At the PET-MAD-S 1.6 (machine-learned potential) level, IMg$_2$P (space group No. 156) shows a G$_{Hill}$ of 20.88 GPa, a polycrystalline Young's modulus (Hill) of 54.53 GPa, an elastic stiffness coefficient c$_{11}$ of 97.34 GPa, an elastic stiffness coefficient c$_{12}$ of 25.28 GPa, an elastic stiffness coefficient c$_{13}$ of 19.92 GPa and an elastic stiffness coefficient c$_{33}$ of 95.92 GPa. At the PET-OMAD-S (machine-learned potential) level, InLa$_6$Mg (space group No. 123) shows a K$_0$ of 34 GPa. At the PBEsol level, N$_2$NbV (space group No. 156) (+2% [1$\bar{1}$00] uniaxial strain) shows a mean Fermi velocity ⟨v$_F$⟩ of 2.627 10⁵ m/s. At the r2SCAN+rVV10 level, Sc2O2Se (space group I4/mmm) shows a formation enthalpy of -3.23 eV atom⁻¹. According to PW91, La$_2$LuO$_6$Y (space group No. 156) (-0.5% [0001] uniaxial strain) has a calculated minimum vertical band gap of 4.224 eV. At the LDA level, InAlN2 (space group P3m1) shows a calculated minimum vertical band gap of 1.070 eV. When Al0.5In0.5N (alloy, wurtzite, P63mc) is measured, the optical gap is 2.56 eV (film, sputtered on sapphire, degenerate n-type 10^20-10^21 cm-3, Burstein-Moss shifted). According to PBEsol, ZrTaNbVC4 (space group R3m) (+3% biaxial strain in the (0001) plane) has an a-axis length of 3.227 Å, a unit-cell edge length c of 29.92 Å, a mass density of 8.570 g/cc, a ⟨d$_{NN}$⟩ of 2.221 Å, a smallest first-neighbour distance of zirconium of 2.294 Å and a longest Zr–neighbour distance in the first coordination sphere of 2.332 Å. At the PBEsol level, Ag$_5$CuSn$_2$ (space group No. 6) (shear strain of +3.38% between the [001] and [010] directions) shows a ⟨d$_{NN}$⟩ of 2.834 Å, a smallest first-neighbour distance of tin of 2.810 Å and a longest Sn–neighbour distance in the first coordination sphere of 3.018 Å.